| crystal | space group | system | theory | result |
|---|---|---|---|---|
| dolomite-type MgSn(BO3)2 | - | temperature: 300 | r2SCAN | maximum directional lattice thermal conductivity at room temperature from the Boltzmann transport equation with r2SCAN 17.36 W m-1 K-1; direction-averaged phonon thermal conductivity of the isotopically pure crystal at room temperature from the Boltzmann transport equation with r2SCAN 16.34 W m-1 K-1; Γ_4ph/Γ_total of heat-carrying phonons at room temperature (r2SCAN, BTE) 2.9 %; r2SCAN BTE mean free path Λ50 at 50% thermal conductivity accumulation at room temperature 58.5 nm; κph,a (300 K, r2SCAN BTE) 17.36 W m-1 K-1; BTE-calculated b-direction phonon thermal conductivity κph at room temperature in r2SCAN 17.36 W m-1 K-1 |
| orthorhombic ScSe2S | Cmcm | - | r2SCAN+rVV10 | ħω_p,b 0.38 eV; c-axis plasma frequency 9.01 eV; ħω_p (largest principal component) 9.01 eV |